DFT results

ωB97M-V//ωB97X-D3(BJ) gives gaseous MoCl3 a multiplicity of the most stable spin state of 4. harmonic transition-state theory on r2SCAN+rVV10//rev-vdW-DF2 gives MoO<sub>2</sub>Cl<sub>2</sub>(ads) → MoOCl<sub>2</sub>(ads) + O(ads) on Mo(110) at a H precoverage of 10.7 nm⁻² (1.12 nm² cell) (remark: the same calculation in rev-vdW-DF2 missed its lab check on clean surfaces' barriers; the layer rearranges into a higher form than its reference, and a lower one may exist; it may split as it lands; may be too fast, as any rise to the separated fragments isn't counted) a log10 k<sub>fwd</sub> (s⁻¹) at 200 °C of 10.7, a log10 k<sub>fwd</sub> (s⁻¹) at 300 °C of 11.2 and a log10 k<sub>fwd</sub> (s⁻¹) at 400 °C of 11.5. RPBE//rev-vdW-DF2 gives CO-precovered Ru(0001) (9.8 CO per nm²) with adsorbed Ru(CO) (1.02 nm² cell) (remark: the same calculation in rev-vdW-DF2 missed its lab check on clean surfaces; an adsorbed state may be short-lived) an E<sub>form</sub> using solid Ru and CH<sub>4</sub>, H<sub>2</sub>O and H<sub>2</sub> gases as references of 4.07 eV and a change in adsorption energy relative to the clean surface (positive = weaker binding) of 1.55 eV. transition-state theory on HSE06-D3(BJ)//r2SCAN+rVV10 predicts that MoF6 adsorbed on a-Al<sub>2</sub>O<sub>3</sub> surface covered with fluorine at 7.2 atoms/nm² (1.11 nm² cell, gas at 10 Pa) (remark: not checked against measurements; a lower, reacted state exists; includes a rearrangement of the surface; one patch of a glass that a learned potential made; the slab has a lower form) has a log10 of the equilibrium fractional coverage by the intact molecule at 250 °C, ignoring reactions of 0.0. RPBE + a Boltzmann size-effect model predicts that Mg<sub>2</sub>Ni<sub>3</sub>P (R-3m) (averaged over orientations, single crystal with fully diffuse surfaces) (remark: not checked against measurements; its bulk resistivity comes from a calculation that missed its lab check) has a 295 K resistivity of a 5 nm-thick film of 37.2 μΩ-cm, a 295 K resistivity of a 10 nm-thick film of 30.1 μΩ-cm, a 295 K resistivity of a 20 nm-thick film of 26.4 μΩ-cm and a 295 K resistivity of a 50 nm-thick film of 24.4 μΩ-cm. PBEsol + Boltzmann transport with a constant mean free path gives anyuiite (AuPb<sub>2</sub>) (r2SCAN structure) (remark: the same calculation in r2SCAN missed its lab check) a single-band carrier concentration at 295 K from the absolute value of the mean R<sub>H</sub> of 7.98 ×10²² cm⁻³ and a Hall mobility at 295 K divided by the mean free path in nm of 0.516 cm2/V·s. RPBE//rev-vdW-DF2 gives cleavage of hydrogen from surface-bound CH<sub>3</sub>CHCH<sub>2</sub>, with CH<sub>2</sub>CHCH<sub>2</sub> and H both staying adsorbed, on θ-CuAl<sub>2</sub>(001) terminated by aluminum (remark: not checked against measurements) a reaction energy with each species adsorbed separately of 0.35 eV. transition-state theory on HSE06-D3(BJ)//r2SCAN+rVV10 predicts that the etch step HF(g) → F (on 1 W) + H (on 1 O) (HF splitting its H-F bond, starting over W and O) on bare monoclinic WO3(001) (1.08 nm² cell) (remark: not checked against measurements) has a log10 of the reaction rate per free site (s⁻¹) from the gas at 1 Torr and 25 °C of 1.6, a log10 of the reaction rate per free site (s⁻¹) from the gas at 1 Torr and 250 °C of 1.8, a log10 of the reaction rate per free site (s⁻¹) from the gas at 1 Torr and 600 °C of 2.0, a log10(k/s⁻¹) from the adsorbed state at 25 °C of 3.8, a log10(k/s⁻¹) from the adsorbed state at 250 °C of 7.7 and a log10(k/s⁻¹) from the adsorbed state at 600 °C of 9.8.